DFT results

| formula | system | functional | remark | shortest bond from adsorbate O to surface Nb [Å] |
|---|---|---|---|---|
| H2O on clean Nb(110) | undissociated, 0.81 molecules/nm² | vdW-DF2 | at best metastable, as a reacted form is lower in r2SCAN+rVV10 | 2.57 |